Computed values

Ag2InGaSeTe3 (P1) was studied in r2SCAN meta-GGA, where its mean electron mass equals 0.07 m_e.

the (110) monoclinic OsRuTe4 surface (P2/m) (9.6 Å film) was studied in SG4, where its ionization energy equals 4.41 eV.